DFT results

Co1 Nb4 Si1 in P4/mcc, tetragonal
functional: phonons alone in r2SCAN, at 300 K
electron MFP at room temperature (r²SCAN, incl. SOC correction if any): 1.8 nm
intrinsic (phonon-limited) resistivity ρ_e-ph at room temperature (r²SCAN plus SOC correction, if any): 103.35 micro-ohm cm

L12 YPt3 in Pm-3m
functional: the Boltzmann equation for a metal (on r2SCAN's electron-phonon coupling, with PBEsol's spin-orbit correction)
electron MFP at room temperature (r²SCAN, incl. SOC correction if any): 9.2 nm
intrinsic (phonon-limited) resistivity ρ_e-ph at room temperature (r²SCAN plus SOC correction, if any): 17.54 micro-ohm cm
r2SCAN square-wire resistivity ρ (w = 8 nm, T = 300 K, any SOC correction included): 29.2 micro-ohm cm
r2SCAN Drude scattering time τ of electrons at room temperature, including any SOC correction: 13.3 fs
r2SCAN electrical resistivity anisotropy ratio (max/min, including any SOC correction): 1.00
r2SCAN electron-phonon resistivity at room temperature in the lowest-resistivity direction, including any SOC correction: 17.54 micro-ohm cm

C3 Ga1 V4 in P63/mmc, hexagonal
functional: phonons alone in r2SCAN, at 300 K
electron MFP at room temperature (r²SCAN, incl. SOC correction if any): 6.9 nm
resistivity due to electron-phonon scattering at room temperature: 33.36 micro-ohm cm

CrB-type TaB
functional: the Boltzmann equation for a metal (on r2SCAN's electron-phonon coupling, with PBEsol's spin-orbit correction)
electron MFP at room temperature (r²SCAN, incl. SOC correction if any): 16.5 nm
resistivity due to electron-phonon scattering at room temperature: 11.14 micro-ohm cm
r2SCAN square-wire resistivity ρ (w = 8 nm, T = 300 K, any SOC correction included): 26.0 micro-ohm cm
r2SCAN Drude scattering time τ of electrons at room temperature, including any SOC correction: 21.0 fs
r2SCAN electrical resistivity anisotropy ratio (max/min, including any SOC correction): 1.48
r2SCAN electron-phonon resistivity at room temperature in the lowest-resistivity direction, including any SOC correction: 9.93 micro-ohm cm
measured: resistivity = 100 μΩ cm (orthorhombic, 298 K)

γ-Nb4N3
functional: phonons alone in r2SCAN, at 300 K
electron MFP at room temperature (r²SCAN, incl. SOC correction if any): 3.4 nm
resistivity due to electron-phonon scattering at room temperature: 35.86 micro-ohm cm
measured: NbN0.75 (alloy): resistivity = 109 μΩ cm (300 K)

In1 Mo1 Ti2 in P4/mmm, tetragonal
functional: phonons alone in r2SCAN, at 300 K
electron MFP at room temperature (r²SCAN, incl. SOC correction if any): 5.0 nm
intrinsic (phonon-limited) resistivity ρ_e-ph at room temperature (r²SCAN plus SOC correction, if any): 35.32 micro-ohm cm

Pb5 Se6 in C2/m, monoclinic
functional: the Boltzmann equation for a metal (on r2SCAN's electron-phonon coupling, with PBEsol's spin-orbit correction)
electron MFP at room temperature (r²SCAN, incl. SOC correction if any): 1.9 nm
intrinsic (phonon-limited) resistivity ρ_e-ph at room temperature (r²SCAN plus SOC correction, if any): 221.17 micro-ohm cm
r2SCAN square-wire resistivity ρ (w = 8 nm, T = 300 K, any SOC correction included): 234.4 micro-ohm cm
τ_Drude(300 K): 5.2 fs
r2SCAN electrical resistivity anisotropy ratio (max/min, including any SOC correction): 1.28
r2SCAN electron-phonon resistivity at room temperature in the lowest-resistivity direction, including any SOC correction: 200.76 micro-ohm cm

Al2 N1 O1 Ti4 in P-3m1, trigonal
functional: phonons alone in r2SCAN, at 300 K
electron MFP at room temperature (r²SCAN, incl. SOC correction if any): 4.1 nm
resistivity due to electron-phonon scattering at room temperature: 46.36 micro-ohm cm

As1 Sc4 Te3 in Cmmm, orthorhombic
functional: the Boltzmann equation for a metal (on r2SCAN's electron-phonon coupling, with PBEsol's spin-orbit correction)
electron MFP at room temperature (r²SCAN, incl. SOC correction if any): 5.3 nm
resistivity due to electron-phonon scattering at room temperature: 45.52 micro-ohm cm
r2SCAN square-wire resistivity ρ (w = 8 nm, T = 300 K, any SOC correction included): 58.4 micro-ohm cm
r2SCAN Drude scattering time τ of electrons at room temperature, including any SOC correction: 12.4 fs
r2SCAN electrical resistivity anisotropy ratio (max/min, including any SOC correction): 1.67
r2SCAN electron-phonon resistivity at room temperature in the lowest-resistivity direction, including any SOC correction: 37.45 micro-ohm cm

Nb3B2 in P4/mbm
functional: phonons alone in r2SCAN, at 300 K
electron MFP at room temperature (r²SCAN, incl. SOC correction if any): 17.5 nm
resistivity due to electron-phonon scattering at room temperature: 8.96 micro-ohm cm
measured: resistivity = 45 μΩ cm (300 K)

C1 Nb3 Zn1 in Cmcm, orthorhombic
functional: phonons alone in r2SCAN, at 300 K
electron MFP at room temperature (r²SCAN, incl. SOC correction if any): 2.6 nm
intrinsic (phonon-limited) resistivity ρ_e-ph at room temperature (r²SCAN plus SOC correction, if any): 63.89 micro-ohm cm

Cr3Si-type Nb3Sb
functional: the Boltzmann equation for a metal (on r2SCAN's electron-phonon coupling, with PBEsol's spin-orbit correction)
electron MFP at room temperature (r²SCAN, incl. SOC correction if any): 5.0 nm
intrinsic (phonon-limited) resistivity ρ_e-ph at room temperature (r²SCAN plus SOC correction, if any): 74.01 micro-ohm cm
r2SCAN square-wire resistivity ρ (w = 8 nm, T = 300 K, any SOC correction included): 103.7 micro-ohm cm
r2SCAN Drude scattering time τ of electrons at room temperature, including any SOC correction: 12.7 fs
r2SCAN electrical resistivity anisotropy ratio (max/min, including any SOC correction): 1.00
r2SCAN electron-phonon resistivity at room temperature in the lowest-resistivity direction, including any SOC correction: 74.01 micro-ohm cm

Ba2 La1 O3 in Immm, orthorhombic
functional: phonons alone in r2SCAN, at 300 K
electron MFP at room temperature (r²SCAN, incl. SOC correction if any): 6.5 nm
intrinsic (phonon-limited) resistivity ρ_e-ph at room temperature (r²SCAN plus SOC correction, if any): 34.42 micro-ohm cm

Cu3 Sc2 Si1 in P63/mmc, hexagonal
functional: phonons alone in r2SCAN, at 300 K
electron MFP at room temperature (r²SCAN, incl. SOC correction if any): 6.0 nm
intrinsic (phonon-limited) resistivity ρ_e-ph at room temperature (r²SCAN plus SOC correction, if any): 35.54 micro-ohm cm

hR24-WB3
functional: the Boltzmann equation for a metal (on r2SCAN's electron-phonon coupling, with PBEsol's spin-orbit correction)
electron MFP at room temperature (r²SCAN, incl. SOC correction if any): 21.7 nm
resistivity due to electron-phonon scattering at room temperature: 18.09 micro-ohm cm
r2SCAN square-wire resistivity ρ (w = 8 nm, T = 300 K, any SOC correction included): 54.1 micro-ohm cm
r2SCAN Drude scattering time τ of electrons at room temperature, including any SOC correction: 33.1 fs
r2SCAN electrical resistivity anisotropy ratio (max/min, including any SOC correction): 1.23
r2SCAN electron-phonon resistivity at room temperature in the lowest-resistivity direction, including any SOC correction: 15.87 micro-ohm cm

ScNi2In in Fm-3m
functional: phonons alone in r2SCAN, at 300 K
electron MFP at room temperature (r²SCAN, incl. SOC correction if any): 7.0 nm
resistivity due to electron-phonon scattering at room temperature: 14.39 micro-ohm cm

N2 Si1 Ti3 in P63/mmc, hexagonal
functional: phonons alone in r2SCAN, at 300 K
electron MFP at room temperature (r²SCAN, incl. SOC correction if any): 3.5 nm
intrinsic (phonon-limited) resistivity ρ_e-ph at room temperature (r²SCAN plus SOC correction, if any): 52.71 micro-ohm cm

Hg1 La3 O2 in Immm, orthorhombic
functional: the Boltzmann equation for a metal (on r2SCAN's electron-phonon coupling, with PBEsol's spin-orbit correction)
electron MFP at room temperature (r²SCAN, incl. SOC correction if any): 3.5 nm
intrinsic (phonon-limited) resistivity ρ_e-ph at room temperature (r²SCAN plus SOC correction, if any): 62.31 micro-ohm cm
r2SCAN square-wire resistivity ρ (w = 8 nm, T = 300 K, any SOC correction included): 74.0 micro-ohm cm
r2SCAN Drude scattering time τ of electrons at room temperature, including any SOC correction: 7.8 fs
r2SCAN electrical resistivity anisotropy ratio (max/min, including any SOC correction): 1.24
r2SCAN electron-phonon resistivity at room temperature in the lowest-resistivity direction, including any SOC correction: 55.78 micro-ohm cm

CuIn2Se4 in I-4
functional: phonons alone in r2SCAN, at 300 K
electron MFP at room temperature (r²SCAN, incl. SOC correction if any): 4.3 nm
resistivity due to electron-phonon scattering at room temperature: 67.30 micro-ohm cm

C15 CaPt2 in Fd-3m
functional: the Boltzmann equation for a metal (on r2SCAN's electron-phonon coupling, with PBEsol's spin-orbit correction)
electron MFP at room temperature (r²SCAN, incl. SOC correction if any): 5.0 nm
intrinsic (phonon-limited) resistivity ρ_e-ph at room temperature (r²SCAN plus SOC correction, if any): 30.88 micro-ohm cm
r2SCAN square-wire resistivity ρ (w = 8 nm, T = 300 K, any SOC correction included): 49.9 micro-ohm cm
r2SCAN Drude scattering time τ of electrons at room temperature, including any SOC correction: 8.7 fs
ratio of the resistivity along the least conductive direction to that along the most conductive: 1.00
electron-phonon resistivity at room temperature along the direction of highest conductivity: 30.88 micro-ohm cm

Zr2GaN in P63/mmc
functional: phonons alone in r2SCAN, at 300 K
electron MFP at room temperature (r²SCAN, incl. SOC correction if any): 6.5 nm
intrinsic (phonon-limited) resistivity ρ_e-ph at room temperature (r²SCAN plus SOC correction, if any): 29.43 micro-ohm cm

Sc3TlO in Pm-3m
functional: the Boltzmann equation for a metal (on r2SCAN's electron-phonon coupling, with PBEsol's spin-orbit correction)
electron MFP at room temperature (r²SCAN, incl. SOC correction if any): 4.5 nm
resistivity due to electron-phonon scattering at room temperature: 34.84 micro-ohm cm
r2SCAN square-wire resistivity ρ (w = 8 nm, T = 300 K, any SOC correction included): 47.5 micro-ohm cm
r2SCAN Drude scattering time τ of electrons at room temperature, including any SOC correction: 12.0 fs
r2SCAN electrical resistivity anisotropy ratio (max/min, including any SOC correction): 1.00
r2SCAN electron-phonon resistivity at room temperature in the lowest-resistivity direction, including any SOC correction: 34.84 micro-ohm cm

Ga1 Hf3 N1 in Cmcm, orthorhombic
functional: the Boltzmann equation for a metal (on r2SCAN's electron-phonon coupling, with PBEsol's spin-orbit correction)
electron MFP at room temperature (r²SCAN, incl. SOC correction if any): 4.8 nm
resistivity due to electron-phonon scattering at room temperature: 32.67 micro-ohm cm
r2SCAN square-wire resistivity ρ (w = 8 nm, T = 300 K, any SOC correction included): 22.8 micro-ohm cm
r2SCAN Drude scattering time τ of electrons at room temperature, including any SOC correction: 9.3 fs
r2SCAN electrical resistivity anisotropy ratio (max/min, including any SOC correction): 5.35
r2SCAN electron-phonon resistivity at room temperature in the lowest-resistivity direction, including any SOC correction: 16.92 micro-ohm cm

Ge2 Y3 in P4/mbm, tetragonal
functional: phonons alone in r2SCAN, at 300 K
electron MFP at room temperature (r²SCAN, incl. SOC correction if any): 2.0 nm
intrinsic (phonon-limited) resistivity ρ_e-ph at room temperature (r²SCAN plus SOC correction, if any): 132.05 micro-ohm cm

ScGeO in P4/nmm
functional: phonons alone in r2SCAN, at 300 K
electron MFP at room temperature (r²SCAN, incl. SOC correction if any): 11.1 nm
resistivity due to electron-phonon scattering at room temperature: 12.82 micro-ohm cm

C2 Ga1 V3 in P63/mmc, hexagonal
functional: phonons alone in r2SCAN, at 300 K
electron MFP at room temperature (r²SCAN, incl. SOC correction if any): 5.3 nm
intrinsic (phonon-limited) resistivity ρ_e-ph at room temperature (r²SCAN plus SOC correction, if any): 27.96 micro-ohm cm

Pd9 Sn2 Ta1 in P4/mmm, tetragonal
functional: the Boltzmann equation for a metal (on r2SCAN's electron-phonon coupling, with PBEsol's spin-orbit correction)
electron MFP at room temperature (r²SCAN, incl. SOC correction if any): 10.1 nm
resistivity due to electron-phonon scattering at room temperature: 40.19 micro-ohm cm
r2SCAN square-wire resistivity ρ (w = 8 nm, T = 300 K, any SOC correction included): 59.5 micro-ohm cm
r2SCAN Drude scattering time τ of electrons at room temperature, including any SOC correction: 27.5 fs
r2SCAN electrical resistivity anisotropy ratio (max/min, including any SOC correction): 3.33
r2SCAN electron-phonon resistivity at room temperature in the lowest-resistivity direction, including any SOC correction: 30.82 micro-ohm cm

As4 Ge1 Th5 in Immm, orthorhombic
functional: the Boltzmann equation for a metal (on r2SCAN's electron-phonon coupling, with PBEsol's spin-orbit correction)
electron MFP at room temperature (r²SCAN, incl. SOC correction if any): 7.4 nm
intrinsic (phonon-limited) resistivity ρ_e-ph at room temperature (r²SCAN plus SOC correction, if any): 20.55 micro-ohm cm
r2SCAN square-wire resistivity ρ (w = 8 nm, T = 300 K, any SOC correction included): 28.2 micro-ohm cm
r2SCAN Drude scattering time τ of electrons at room temperature, including any SOC correction: 11.0 fs
ratio of the resistivity along the least conductive direction to that along the most conductive: 1.18
electron-phonon resistivity at room temperature along the direction of highest conductivity: 18.96 micro-ohm cm

S1 Sb2 Sc3 in P-3m1, trigonal
functional: the Boltzmann equation for a metal (on r2SCAN's electron-phonon coupling, with PBEsol's spin-orbit correction)
electron MFP at room temperature (r²SCAN, incl. SOC correction if any): 6.4 nm
resistivity due to electron-phonon scattering at room temperature: 41.19 micro-ohm cm
r2SCAN square-wire resistivity ρ (w = 8 nm, T = 300 K, any SOC correction included): 56.8 micro-ohm cm
r2SCAN Drude scattering time τ of electrons at room temperature, including any SOC correction: 11.5 fs
r2SCAN electrical resistivity anisotropy ratio (max/min, including any SOC correction): 2.17
r2SCAN electron-phonon resistivity at room temperature in the lowest-resistivity direction, including any SOC correction: 33.78 micro-ohm cm

TiTaN in P3m1
functional: the Boltzmann equation for a metal (on r2SCAN's electron-phonon coupling, with PBEsol's spin-orbit correction)
electron MFP at room temperature (r²SCAN, incl. SOC correction if any): 12.3 nm
intrinsic (phonon-limited) resistivity ρ_e-ph at room temperature (r²SCAN plus SOC correction, if any): 21.83 micro-ohm cm
r2SCAN square-wire resistivity ρ (w = 8 nm, T = 300 K, any SOC correction included): 41.0 micro-ohm cm
τ_Drude(300 K): 21.75 fs
r2SCAN electrical resistivity anisotropy ratio (max/min, including any SOC correction): 1.63
r2SCAN electron-phonon resistivity at room temperature in the lowest-resistivity direction, including any SOC correction: 16.18 micro-ohm cm

Ta3 W1 in Immm, orthorhombic
functional: the Boltzmann equation for a metal (on r2SCAN's electron-phonon coupling, with PBEsol's spin-orbit correction)
electron MFP at room temperature (r²SCAN, incl. SOC correction if any): 6.0 nm
intrinsic (phonon-limited) resistivity ρ_e-ph at room temperature (r²SCAN plus SOC correction, if any): 13.13 micro-ohm cm
r2SCAN square-wire resistivity ρ (w = 8 nm, T = 300 K, any SOC correction included): 15.3 micro-ohm cm
r2SCAN Drude scattering time τ of electrons at room temperature, including any SOC correction: 8.8 fs
ratio of the resistivity along the least conductive direction to that along the most conductive: 2.04
electron-phonon resistivity at room temperature along the direction of highest conductivity: 9.60 micro-ohm cm

Ga1 Ge3 La2 Pd4 in P-4m2, tetragonal
functional: phonons alone in r2SCAN, at 300 K
electron MFP at room temperature (r²SCAN, incl. SOC correction if any): 3.1 nm
resistivity due to electron-phonon scattering at room temperature: 52.22 micro-ohm cm